{"formula": "perovskite SrTiO3:Mg,W (1 Mg_Ti + 1 W_Ti per 4 f.u.)", "case": "lowest arrangement found, stress-free, space group P-1, pseudocubic axes a ≤ b ≤ c", "xc": "PBEsol on r²SCAN+rVV10 geometries", "remark": "this method missed its lab check; its symmetry isn't settled", "electronic dielectric constant along a": 5.37, "ion-clamped dielectric constant along b": 5.37, "clamped-ion dielectric constant in the c direction": 5.31}
{"formula": "GdAlO3 perovskite", "case": "stress-free, space group Pnma, pseudocubic axes a ≤ b ≤ c", "xc": "DFT-LDA", "remark": "the same calculation in PBEsol on the r2SCAN+rVV10 structure missed its lab check", "electronic dielectric constant along a": 4.18, "ion-clamped dielectric constant along b": 4.32, "clamped-ion dielectric constant in the c direction": 4.32}
{"formula": "RP Ba2TiO4", "case": "(001) film at +2% biaxial strain, space group Cmcm, the ideal Ruddlesden-Popper cell's axes a ≤ b", "xc": "DFT-LDA", "remark": "the same calculation in PBEsol on the r2SCAN+rVV10 structure missed its lab check", "electronic dielectric constant along a": 5.08, "ion-clamped dielectric constant along b": 5.08, "clamped-ion dielectric constant in the c direction": 5.06}
{"formula": "coherent rutile TiO2/GeO2 multilayer with periodic (101) stacking", "case": "1 and 1 cation planes in turn, stress-free, space group P21/c, the ideal rutile cell's axes", "xc": "PBEsol on r²SCAN+rVV10 geometries", "remark": "this method missed its lab check", "electronic dielectric constant along a": 5.92, "ion-clamped dielectric constant along b": 5.93, "clamped-ion dielectric constant in the c direction": 6.72}
{"formula": "anatase TiO2:Zn,F (1 Zn replacing Ti, 2 F replacing O, 8-formula-unit cell)", "case": "lowest arrangement found, stress-free, space group P-42m, the ideal anatase cell's axes a ≤ b", "xc": "PBEsol on r²SCAN+rVV10 geometries", "remark": "this method missed its lab check", "electronic dielectric constant along a": 5.89, "ion-clamped dielectric constant along b": 5.89, "clamped-ion dielectric constant in the c direction": 5.83}
{"formula": "anatase cell of 12 TiO2 units in which scandium replaces 2 of the titanium atoms and 1 oxygen atom is missing", "case": "lowest arrangement found, stress-free, space group P1, the ideal anatase cell's axes a ≤ b", "xc": "DFT-LDA", "remark": "the same calculation in PBEsol on the r2SCAN+rVV10 structure missed its lab check", "electronic dielectric constant along a": 6.04, "ion-clamped dielectric constant along b": 5.54, "clamped-ion dielectric constant in the c direction": 5.54}
{"formula": "(111)-oriented rock-salt MgO/BeO superlattice", "case": "5 and 1 cation planes in turn, stress-free, space group C2/m, pseudocubic axes a ≤ b ≤ c", "xc": "DFT (PBEsol)", "remark": "the same calculation in PBEsol on the r2SCAN+rVV10 structure missed its lab check", "electronic dielectric constant along a": 3.15, "ion-clamped dielectric constant along b": 3.15, "clamped-ion dielectric constant in the c direction": 3.15}
{"formula": "Zr-doped rutile TiO2 (1 Zr replacing Ti in 8 formula units)", "case": "(110) film clamped to the lattice of SnO2, space group Cm, the ideal rutile cell's axes a ≤ b", "xc": "DFT-LDA", "remark": "the same calculation in PBEsol on the r2SCAN+rVV10 structure missed its lab check; functionals give different space groups; for one orientation of the dopants", "electronic dielectric constant along a": 6.56, "ion-clamped dielectric constant along b": 6.56, "clamped-ion dielectric constant in the c direction": 7.22}